First-principles data

Task: estimate the DFT (r2SCAN) result for helium trapped by the aluminum vacancy in OsAl (Pm-3m) (remark: not checked against measurements; the lone vacancy reconstructs, with one Os atom moved from its own site to a site of Al).
Answer: log10 of the vacancies per host atom needed to trap half of the He (100 °C) -43.7, log10 of the vacancies per host atom needed to trap half of the He (400 °C) -24.2 and log10 of the vacancies per host atom needed to trap half of the He (800 °C) -15.1